Calculated properties

Al2O3, N hopping between interstitial positions, corundum, charge state -3; RPA+ on r2SCAN's orbitals (remark: this method missed its lab check); migration energy for three-dimensional diffusion: 2.50 eV
Pb2ZrTiO6 (R3m), Zr vacancy, in the growth that favours it most; r2SCAN with HSE06 band edges; defect formation energy E^f for a mid-gap Fermi level: -0.49 eV
Sm(IO3)3·2H2O(010) surface (P-1, triclinic), top layer a half-occupied layer of O, then a half-occupied layer of H, O, 2 H, a half-occupied layer of O and IO; r2SCAN+rVV10; outward shift δz of outer O atoms with respect to mid-slab: 0.14 Å
Ga7AlP8 (F-43m, cubic), Cr substituting for Ga, site 4a at 0 0 0; r2SCAN with HSE06 band edges; zero-phonon transition energy for hole capture by the q = -1 defect: 1.33 eV; structural relaxation energy after a defect of charge -1 captures a hole: 0.12 eV; avg. phonon energy (h⁺ capture at q = -1): 32 meV; lower limit on the Huang–Rhys factor for hole capture by a center of charge -1: 3.8; crossing-point barrier for nonradiative multiphonon hole capture by the center in charge state -1: 2.96 eV; emission peak energy for radiative hole capture in charge state -1: 1.20 eV
Rb2AgNbS4 (Fddd), N on S's site; r2SCAN+rVV10 with HSE06 band edges (remark: further charges may be stable); zero-phonon transition energy for electron capture by the q = 0 defect: 1.82 eV; d_FC (electron capture, initial charge state 0): 0.40 eV; ⟨ħω⟩ (e⁻ capture, initial q = 0): 42 meV; lower limit on the Huang–Rhys factor for electron capture by a center of charge 0: 9.4; classical energy barrier to non-radiative electron capture by the defect in charge state 0: 1.29 eV; peak emission energy E_em for electron capture at charge 0 (if radiative): 1.43 eV
HgPdBr4 (P21/c, monoclinic); r2SCAN+rVV10; exfoliation energy (E_exf): 13.0 meV/Å^2; E_exf: 60 meV/atom; single-layer ionisation potential: 6.42 eV
double perovskite La2MgGeO6, Al substituting for Mg, in the growth that favours it most; r2SCAN with HSE06 band edges (remark: further charges may be stable); defect formation energy E^f for a mid-gap Fermi level: 0.16 eV
TaNb2Mo3(001) surface (P4/mmm, tetragonal), top layer Mo, then Ta and, on the other side, top layer Nb, then Mo and Nb; r2SCAN; mean E_surf: 3.41 J m-2; azimuthally averaged mean surface stress (tensile > 0): 1.8 N/m